First-principles data

crystal  space group  case  method  remark  result
CF3⁺ + H + 2e⁻ channel in electron ionization of gaseous CHF3  -  -  r2SCAN-D4//ωB97X-D3(BJ)  -  reaction threshold energy from thermochemistry at 0 K 13.38 eV
clean p(2×2)-reconstructed Ge(100) surface with asymmetric (buckled) dimers after uptake of 6.3 Cl atoms/nm²  -  1.28 nm^2 surface supercell  r2SCAN+rVV10  this method missed its lab check on level shifts  change in vacuum level on surface modification, aligned to the potential in the slab interior 1.38 eV
P21/c HfO2 with 3.12% of the cations replaced by Ca, charge-balanced by O vacancies at 1.56% site concentration  -  polar-phase (111) in-plane lattice, ε∥ = -1%, this phase in its lowest-energy epitaxial orientation, single quasirandom Hf31CaO63 supercell  HSE06 on r2SCAN+rVV10 geometries  not checked against measurements; the monoclinic phase is strongly distorted  relative energy (polar Pca2_1 film = 0) 0.3 meV per formula unit
cleavage of chlorine from surface-bound SiBr2Cl2, with SiBr2Cl and Cl both staying adsorbed, on C54-TiSi2(111) terminated by silicon  -  -  optB88-vdW//rev-vdW-DF2  not checked against measurements  ΔE_rxn (species adsorbed separately) -0.75 eV
B3 aluminium arsenide  -  Ge atom occupying an As lattice site (GeAs)  r²SCAN  the spin is unsure  number of singly occupied orbitals in the +1 charge state 2; number of singly occupied orbitals in the 0 charge state 1; number of singly occupied orbitals in the -1 charge state 0.0; local magnetic moment on the Ge atom in charge state +1, within its PAW sphere 0.35 μB
CCCC* → 2 C2* on Ir(111)  -  -  rev-vdW-DF2  not checked against measurements  ΔE_rxn (species adsorbed separately) 0.07 eV
free-standing defect-free h-BN monolayer with one Au adatom, at 6% biaxial tensile strain  -  -  r2SCAN+rVV10  this method missed its lab check  adsorption energy at the most stable site, relative to the isolated atom (positive = bound) 0.67 eV; ETS − E_free atom for penetration through the sheet 4.94 eV; lowest-energy-site energy with respect to bulk gold 3.15 eV; ΔETS for passing through the sheet (ref. bulk Au) 8.75 eV
a Ge dangling bond (backed by three Ge) with added F near the interface of Al2O3 on Ge(001)  -  0.5 Å into the Ge from interface 2, the lower (001) face of Ge against Al2O3  r²SCAN  one site in one model; the site was built around H, so may be tight; a lower structure may be missing; the defect moves or rebonds away from this site; not checked against measurements  F binding energy at fixed charge state q = 0 (free-atom reference, positive = bound) 4.61 eV; binding energy referenced to a single F atom in vacuum (p-type limit with EF at the Ge VBM, positive for exothermic binding) 4.49 eV; dissociation energy to release a free F atom with the Fermi level at midgap of Ge (positive if bound) 4.35 eV; binding energy relative to an isolated F atom with the Fermi level at the Ge conduction band minimum (positive = bound) 4.22 eV
gas-phase dissociative ionization e⁻ + c-C4H2F4 → C4H2F3⁺ (SMILES F[C]1C=CC1(F)F) + F + 2 e⁻  -  parent molecule: 3,3,4,4-tetrafluorocyclobutene  CCSD(T)//ωB97X-D3(BJ)  -  reaction threshold energy from thermochemistry at 0 K 12.84 eV
carborundum  P63mc, no. 186  one Ga atom in place of Si at a (4,4) stacking fault (quadruple Shockley type) on the (0001) plane, 4H polytype, Zhdanov stacking sequence running towards the silicon face, in the -1 charge state  r2SCAN (VASP)  -  Bader charge on Ga at the site closest to the fault plane 1.3 e; closest gallium–carbon contact at the position nearest the plane of the fault 1.995 Å; off-center displacement of Ga at the site closest to the fault plane 0.00 Å; QTAIM charge of Ga at a site remote from the fault 1.3 e; distance from Ga to its nearest C neighbor in the bulk-like region far from the fault 1.995 Å; off-center displacement of Ga far from the fault 0.00 Å
O vacancy with 2 added H atoms near the amorphous Al2O3/amorphous InGaZn4O7 interface  -  z = 0.4 Å into amorphous Al2O3, with z = 0 at interface 2  HISS  one site in one model; the passivant doesn't stay bonded at the defect; a nearby site is lower; a lower state of another sort isn't counted; includes a wider rearrangement of the stack; an unsure charge correction; the same calculation in HSE06 missed its lab check  Fermi level above the amorphous InGaZn4O7 VBM at which charge states +4 and +2 have equal formation energy 3.34 eV
amorphous InGaZnO4  -  Ga atom (neighbours O at 1.83, 1.85, 1.90 and 1.90 Å; nearest metal Zn at 3.01 Å; 4.36 Å from the defect) at an O vacancy (charge +1; the missing O was bonded to 2 In, 1 Ga and 1 Zn; nearest metals In at 2.0 Å, Zn at 2.2 Å, Ga at 2.3 Å, In at 2.8 Å and Zn at 3.2 Å)  HSE06 on r2SCAN geometries  not checked against measurements; a learned potential made the glass; it may ionize in a larger cell; this method's Ga and In couplings were 30 to 70% too small in two measured radicals; the isotropic part lacks core polarization; this form is never the stable one in HSE06  ⁶⁹Ga isotropic HFC constant 133 MHz; ⁶⁹Ga principal hyperfine coupling (smallest in magnitude) 129 MHz; intermediate-magnitude ⁶⁹Ga A-tensor principal component 129 MHz; largest-magnitude principal component of the gallium-69 hyperfine interaction 141 MHz